DFT results

| Crystal | Space group | System | Functional | Remark | Result |
|---|---|---|---|---|---|
| rhombohedral CdPb3Se3Te | R3m, rhombohedral | - | PBEsol+U | - | theoretical lowest direct bandgap 1.329 eV |
| monoclinic ordered CaOBr0.75Cl0.25 | Cm, monoclinic | - | HSE06+D3(BJ) | - | theoretical bandgap energy 4.89 eV |
| orthorhombic NiAl2 | Cmcm, orthorhombic | - | PBEsol | - | volume 13.1 Å³/atom |
| trigonal HfMo4Se10 | P-3m1, trigonal | - | LDA | - | density of states within about 0.4 eV of the Fermi energy 0.566 states/eV per atom |
| orthorhombic Cd3SSe2 | Cmc2_1, orthorhombic | cell parameters taken from Hg3SSe2 | PBEsol | - | nearest-neighbor distance averaged over all atoms 2.581 Å; average of the 4 shortest interatomic distances from the Cd site 2.619 Å |
| rhombohedral Li2BaMg2Ga2 | R-3m, rhombohedral | - | PBEsol | without LO-TO splitting | highest-frequency Γ mode without LO–TO splitting 361 1/cm |
| orthorhombic MgTiN2 | Pmmn, orthorhombic | - | r2SCAN | - | volume 12.0 Å³/atom |
| monoclinic AgAl2Te3I | Cm, monoclinic | - | OFR2 | doubtful | hole eff. mass (directional harmonic avg.) 0.626 m0 |
| cubic Rb6OTe2 | Fm-3m, cubic | cell parameters taken from Cs6OTe2 | DD-r²SCANH | - | theoretical bandgap energy 2.82 eV |
| tetragonal Cs3Ag2Br | P4/mmm, tetragonal | - | HSE06 | - | lowest optical phonon frequency at Γ (imaginary shown as negative) 24.54 1/cm |
| NaAgS | F-43m | - | PET-OMAD-S (machine-learned potential) | - | formation energy from the elements -0.54 eV per atom |
| trigonal MgLaNi2Zn2 | P-3m1, trigonal | - | PBEsol | - | lowest optical phonon frequency at Γ (imaginary shown as negative) 76.32 1/cm |
| LaPt5P | P4/mmm | - | PET-OMat-S (machine-learned potential) | - | formation energy from the elements -0.67 eV per atom |
| Rb4HCl3 | Cmmm | at 8 GPa | PET-MAD-S 1.6+D3(BJ) (machine-learned potential) | - | volume 25.6 Å³/atom |
| tetragonal LaNiO2 | P4/mmm, tetragonal | - | PBEsol+DMFT | doubtful: the differences between the cells may be largely numerical noise or rounding | effective mass enhancement 9.398 |
| AgCoIn2Bi2 | F222 | - | HSE06 | doubtful: it relaxed to a cell whose proportions differ from the given one's by over 8% | volume 23.9 Å³/atom |
| trigonal PtIr2 | P-3m1, trigonal | - | r2SCAN | - | ΘD (elastic) 369.2 K |
| orthorhombic Cs2AuAs | Cmcm, orthorhombic | (001)-plane biaxial strain: -0.75% | r2SCAN | - | a 11.05 Å; unit-cell parameter b 7.759 Å; lattice constant c 6.853 Å; density ρ 6.077 g/cm^3; nearest-neighbor distance averaged over all atoms 3.092 Å; minimum first-shell distance around Au 2.500 Å |
| tetragonal LiBO2 | - | - | LDA | - | mean electronic dielectric constant ε∞ 2.959; n_avg (long-wavelength limit, mean over directions) 1.720; optical anisotropy Δn (ne − no) 0.021 |
| cubic CaYCuAl | F-43m, cubic | - | PBEsol | - | density of states within about 0.2 eV of the Fermi energy 0.623 states/eV per atom; average band velocity magnitude at EF 4.560 10⁵ m/s; Voigt–Reuss–Hill shear modulus 27.55 GPa; VRH Young's modulus 71.12 GPa; C11 75.27 GPa; C12 47.31 GPa |
| tetragonal Sc3Ir2Ga | P4/mmm, tetragonal | - | r2SCAN | - | formation energy from the elements -0.99 eV per atom |
| rhombohedral Ba2RhPd | R3m, rhombohedral | +0.75% uniaxial strain parallel to [1-100] | optB88-vdW | - | density of states within about 0.2 eV of the Fermi energy 0.654 states/eV per atom; average band velocity magnitude at EF 2.682 10⁵ m/s |
| tetragonal BaSrCa2Li | P4/mmm, tetragonal | - | PBEsol | - | formation energy from the elements 0.14 eV per atom |
| alpha-Ti | - | - | PET-MAD-S 1.6 (machine-learned potential) | - | lowest optical phonon frequency at Γ (imaginary shown as negative) 117.8 1/cm |
| hexagonal BaO | P6_3/m, hexagonal | - | LAK | doubtful: it includes the strain energy of another functional's geometry | relative total energy (P63/mmc phase taken as zero) 122.4 meV/atom |
| tetragonal Sc2MoSi5 | I4mm, tetragonal | - | PET-OMat-S (machine-learned potential) | - | volume 15.5 Å³/atom |
| tetragonal SrNiGeN | P4/nmm, tetragonal | - | OFR2 | doubtful | density of states within about 0.2 eV of the Fermi energy 0.292 states/eV per atom |
| Mg3HgS4 | P-43m | at 3 GPa | evGW@r²SCAN | - | theoretical bandgap energy 4.01 eV |
| tetragonal ordered Cs0.5Rb0.5LiS | P4mm, tetragonal | - | PET-OMat-S (machine-learned potential) | - | Voigt–Reuss–Hill shear modulus 13.08 GPa; VRH Young's modulus 31.61 GPa; C11 40.94 GPa; C12 12.32 GPa; C13 11.90 GPa; C33 19.32 GPa |
| orthorhombic AgBiSCl2 | Cmcm, orthorhombic | - | PBEsol | - | formation energy from the elements -0.64 eV per atom |
| tetragonal ordered FeNi2Mg0.5Hg0.5N | I4/mmm, tetragonal | - | r2SCAN | - | density ρ 8.705 g/cm^3; nearest-neighbor distance averaged over all atoms 2.075 Å; a 5.506 Å; lattice constant c 7.543 Å; mean nearest-neighbour (NN) distance of mercury for a coordination number of 12 2.725 Å; mean nearest-neighbour (NN) distance of magnesium for a coordination number of 12 2.725 Å |
| hexagonal Ta2CB | P-6m2, hexagonal | - | PBEsol | - | formation energy from the elements -0.32 eV per atom |